At the PBEsol level, RhAgZnH6 (F-43m, no. 216) shows a volume of 7.9 Å³/atom. At the LDA level, InB3As2Sb2 (C2) shows a volume of 18.4 Å³/atom. According to HSE06, Zn2PtY3 (P-3m1, no. 164) has a volume of 22.2 Å³/atom. At the r²SCAN+rVV10+SOC level, Nb3HfP4 (Pm-3m, no. 221) (remark: doubtful) shows a density of states within about 0.2 eV of the Fermi level of 0.737 states/eV per atom. At the HSE06 level, rock-salt ScS (Fm-3m) (-2.25% uniaxial strain along [001]) shows a lowest optical phonon at the zone centre (negative if imaginary) of 319.8 cm⁻¹. At the r²SCAN+D3(BJ) level, PbFCl-type LaSeF shows a mean electron effective mass of 0.46 m_e. At the r²SCAN level, ZnBe4Se5 (R3m, no. 160) shows a lowest optical phonon at the zone centre (negative if imaginary) of 52.57 cm⁻¹, a mean lattice thermal conductivity at 300 K of 29.09 W/(m K), a lattice thermal conductivity across the c axis at 300 K of 35.94 W/(m K) and a mean lattice thermal conductivity at 300 K with a single isotope of each element of 36.34 W/(m K). According to MACE-MPA-0 (machine-learned potential), L21 AlCo2Mn (remark: without LO-TO splitting) has a highest zone-center phonon frequency of 325 cm-1. At the HSE06 level, Ti2In2O7 (C2/m, no. 12) shows a calculated smallest direct gap of 4.881 eV. According to PBEsol, In8P7As (R3m) has a shear modulus (Hill average) of 31.50 GPa, a Young's modulus (Hill average) of 81.40 GPa, an elastic constant C11 of 114.1 GPa, an elastic constant C12 of 44.20 GPa and an elastic constant C13 of 37.16 GPa. In experiments on unstrained HfSiO4 (amorphous), the band gap is 6.0 eV. According to HSE06, HfSiO4 (I41/amd) (-1% biaxial strain in the (100) plane) has a calculated band gap of 7.24 eV. At the HISS+SOC level, Zn4CdSe2Te3 (R3m, no. 160) (under uniaxial strain of +2% in the [1-100] direction) shows a volume of 27.5 Å³/atom. According to r²SCAN, TiLa2CaO6 (R3, no. 146) (remark: doubtful) has a static dielectric constant of 96.5. According to PBEsol, CaBa3O4 (Cmmm, no. 65) has a formation energy of -2.63 eV/atom. According to HSE06+D3, ZnAsS3 (C2/m, no. 12) ((001)-plane biaxial strain: +1.5%) has a lowest optical phonon at the zone centre (negative if imaginary) of 49.48 cm⁻¹. According to r²SCAN, Co4WTa (Cmmm, no. 65) (remark: doubtful: it relaxed to a cell whose proportions differ from the given one's by over 8%) has a net magnetic moment of 1.01 μB/atom. At the r²SCAN level, Cd2SbAsS4Br2 (Cm, no. 8) shows a mean distance from As to its 5 nearest neighbours of 2.611 Å and a mean distance from Sb to its 5 nearest neighbours of 2.748 Å. According to HSE06, LuInNb2O8 (Cm) has a mean distance from the In site to its 6 nearest neighbours of 2.186 Å. According to PBEsol, InRbSe (Cmcm, no. 63) has a volume of 32.9 Å³/atom. At the r²SCAN+D3(BJ)-ATM+SOC level, Zn5SSe4 (R3m, no. 160) shows a formation energy of -0.87 eV/atom. According to PET-MAD-S 1.6 (machine-learned potential), Au8WHf (Cmmm, no. 65) has a bulk modulus of 135 GPa. At the rVV10 level, ScInSeTe2 (R-3m, no. 166) (remark: without LO-TO splitting) shows a highest zone-center phonon frequency of 221 cm-1. At the PBEsol level, TiGeSi (F222) shows a formation energy of -0.58 eV/atom. At the rigid-ion Morse (force field) level, ZnSc2GeO6 (R3, no. 146) shows a volume of 10.8 Å³/atom.